- Cd6 Mg4 S3 Se1 Te6 (space group No. 5): SevenNet-0 (machine-learned potential) compression modulus 40 GPa
- Ca1 O2 (space group No. 205): r²SCAN+rVV10 (remark: doubtful: it includes the strain energy of another functional's geometry) enthalpy of formation -2.19 eV per atom; vs experiment: Ca1 O2 (CaC2 type, I4/mmm): formation enthalpy -157.5 kcal/mol (298 K)
- Pt1 Ta1(100) surface (space group No. 51), 16.1 Å film: r²SCAN density of states within about 0.2 eV of the Fermi energy 0.627 states/eV per atom
- N4 Si1 Sn1 Zn2(010) surface (space group No. 31), 11.2 Å film: HSE06 surface energy 1.11 J m⁻²
- Be1 Sb2 Si1(110) surface (space group No. 122), 10.2 Å film: TASK ionization energy 4.84 eV
- Ti3Sn (space group Pm-3m), Cu substituting for Ti, 1 in 24: r²SCAN+rVV10 (remark: doubtful: it includes the strain energy of another functional's geometry) ΔE_sub 0.48 eV
- Ag2WSe4 (space group I-42m), sheet, 1 layer: rVV10 ionization energy 5.21 eV
- BaPd2P4 (space group I4/mmm), (100) surface, 13.6 Å film: rVV10 work function Φ 4.32 eV
- Au1 In2 Pd8 (space group No. 12): r²SCAN lattice parameter along the a axis 14.15 angstrom, unit-cell edge length b 4.089 angstrom, cell length c 6.374 angstrom, ρ 12.07 g/cc, average nearest-neighbor distance ⟨dNN⟩ 2.731 angstrom, interaxial angle β in the conventional cell 107.6 °
- Ag5 Pt1 (space group No. 123), neutral Ag vacancy (site 3 of 3), 24-atom cell, Pt-rich: r²SCAN+D3(BJ)-ATM defect formation enthalpy ΔHf 1.17 eV
- Mo5 Nb1(010) surface (space group No. 12), 6.7 Å film: r²SCAN+SOC (remark: doubtful) density of states within about 0.2 eV of the Fermi energy 0.899 states/eV per atom
- Rb3MnH5 (space group I4/mcm), neutral H vacancy (1-fold site), 36-atom cell: r²SCAN+rVV10 (remark: not the ground state; doubtful: the run may have ended in a false, metastable or unconverged electronic or spin state) theoretical largest energy gap near the Fermi level 1.544 eV, theoretical E_gap (HOMO-LUMO) 0.969 eV
- BaSrTlInI6 (space group R3): LDA harmonic average of the effective mass of holes over crystal directions 0.843 m0, alloy formation enthalpy from the R3 parent compounds BaSrTl2I6 and BaSrIn2I6 0.277 meV atom⁻¹
- VCr3Fe5 (space group Imm2): MACE-MPA-0 (machine-learned potential) enthalpy of formation 0.04 eV per atom
- Ba3 O4 Sr1 (space group No. 65), S substituting for O (next to 4 Ba and 2 Sr), 6.25% S: PBEsol theoretical largest energy gap near the Fermi level 1.964 eV, theoretical E_gap (HOMO-LUMO) 1.964 eV
- As1 Ga3 N1 Sb1(100) surface (space group No. 44), 7.5 Å film: SCAN+rVV10 (remark: doubtful: it includes the strain energy of another functional's geometry) surface energy 0.52 J m⁻²